formula & space group & functional & E$_f$ [eV atom⁻¹] \\
\hline
orthorhombic Ag$_2$Nb(S$_2$)(P$_2$S$_6$) & Pnma & PBEsol & -0.41 \\